Calculated properties

* Si dangling bond (backed by three C) with added SH near the interface of Al2O3 on 4H-SiC(0001), 0.9 Å deep in 4H-SiC, interface 1, Si-face (0001) 4H-SiC/Al2O3: r2SCAN meta-GGA (remark: one site in one model; the site was built around H, so may be tight; a lower structure may be missing; the passivant also bonds to other atoms; the passivant doesn't stay bonded at the defect; the defect moves or rebonds away from this site; its depth differs with its charge; not checked against measurements) energy released on binding a free SH radical (positive if bound), charge +1 throughout 0.43 eV, binding energy (positive if bound) relative to a free SH radical (Fermi level at the VBM of 4H-SiC) 0.55 eV
* Ge dangling bond (backed by two Si and one Ge) with added SH near the interface of SiO2 on relaxed Si0.25Ge0.75(001), 1.4 Å from interface 1 on the Si0.25Ge0.75 side: r2SCAN meta-GGA (remark: one site in one model; the site was built around H, so may be tight; a lower structure may be missing; its depth differs with its charge; not checked against measurements) energy released on binding a free SH radical (positive if bound), charge 0 throughout 2.12 eV, E_bind (> 0 for bound) with respect to free SH•, EF at VBM(Si0.25Ge0.75) 2.12 eV, binding energy of SH relative to the free radical (positive = bound), Fermi energy at the Si0.25Ge0.75 gap centre 2.12 eV, Eb(SH) relative to the isolated SH radical, Eb > 0 if bound, EF = EC of Si0.25Ge0.75 1.93 eV
* SiO2/Si0.75Ge0.25(001) strained to Si, Si dangling bond (backed by two Si and one Ge, a centre of the Pb family) with added SH near the interface, 0.9 Å from interface 1 on the Si0.75Ge0.25 side: HISS (remark: one site in one model; the site was built around H, so may be tight; a lower structure may be missing; its depth differs with its charge; not checked against measurements) energy released on binding a free SH radical (positive if bound), charge 0 throughout 2.93 eV, E_bind (> 0 for bound) with respect to free SH•, EF at VBM(Si0.75Ge0.25) 2.93 eV, binding energy of SH relative to the free radical (positive = bound), Fermi energy at the Si0.75Ge0.25 gap centre 2.93 eV, Eb(SH) relative to the isolated SH radical, Eb > 0 if bound, EF = EC of Si0.75Ge0.25 2.65 eV
* Si dangling bond (backed by three Si) with added SH near the HfO2/Si(001) interface, in the silicon layer, 0.7 Å away from interface 2 with HfO2, bottom (001) face: HSE06 hybrid DFT (remark: one site in one model; the site was built around H, so may be tight; a lower structure may be missing; the passivant also bonds to other atoms; a nearby site is lower; a lower state of another sort isn't counted; its depth differs with its charge; not checked against measurements) energy released on binding a free SH radical (positive if bound), charge 0 throughout 3.59 eV, Eb (positive = bound) vs. free SH radical, EF = E_VBM of Si 3.59 eV, passivation energy relative to a free SH radical (positive for binding), mid-gap Fermi level in Si 3.08 eV, SH-radical binding energy, positive if bound, Fermi level at the conduction-band bottom of Si 2.52 eV